First-principles data

crystal  case  theory  effective coordination number of Nb  mean bond length of Nb [Å]  effective coordination number of Hf  mean bond length of Hf [Å]  effective coordination number of Mg  mean bond length of Mg [Å]
HfO<sub>2</sub> in the antipolar Pbca structure, dual-substituted on the cation sublattice with 3.12% Mg and 6.25% Nb  stress-free, one quasi-random Hf29Nb2MgO64 cell  r²SCAN+rVV10  6.6  2.049  6.8  2.131  6.6  2.172